First-principles data

the reaction Mo((CH3)3CN)2* + O* → Mo(CH3C(CH2)(CH3)N)((CH3)3CN)* + OH* on Mo(110) was studied in harmonic transition-state theory on r²SCAN+rVV10//rev-vdW-DF2 (remark: the same calculation in rev-vdW-DF2 missed its lab check on barriers; a ligand is bound by another atom than usual), where its common logarithm of the rate constant of the forward reaction in s⁻¹ per site, at 200 °C and unit coverages equals -0.9, its common logarithm of the rate constant of the forward reaction in s⁻¹ per site, at 300 °C and unit coverages equals 1.5, its common logarithm of the rate constant of the forward reaction in s⁻¹ per site, at 400 °C and unit coverages equals 3.2 and its log₁₀(k_−1/s⁻¹), reverse step, per site with θ = 1 for each reacting adsorbate, T = 300 °C equals 5.4.

the reaction Ru(cymene)(chd)* + O* → Ru(cyclo[CH2CHCHCHCHCH])(cymene)* + OH* on Ru(10-15) (chd: 1,3-cyclohexadiene, cymene: p-cymene) was studied in harmonic transition-state theory on optB88-vdW//rev-vdW-DF2 (remark: the same calculation in rev-vdW-DF2 missed its lab check on barriers; the barrier may be far too high, as the path may not begin at the reactant's lowest pose), where its common logarithm of the rate constant of the forward reaction in s⁻¹ per site, at 200 °C and unit coverages equals -0.8, its common logarithm of the rate constant of the forward reaction in s⁻¹ per site, at 300 °C and unit coverages equals 1.6, its common logarithm of the rate constant of the forward reaction in s⁻¹ per site, at 400 °C and unit coverages equals 3.3 and its log₁₀(k_−1/s⁻¹), reverse step, per site with θ = 1 for each reacting adsorbate, T = 300 °C equals -0.2.